Computed values

CdZn2S2Te (Imm2), Br substituting for Te, 1 in 5; SevenNet-l3i5 (machine-learned potential); substitution energy E_sub -0.7 eV
Bi5SbSe2Te7 (No. 1), selenium-site phosphorus (P_Se) (next to 6 Bi), substituted fraction x = 1/4; r²SCAN+D3(BJ)+SOC (remark: doubtful: it includes the strain energy of another functional's geometry); substitution energy E_sub 1.8 eV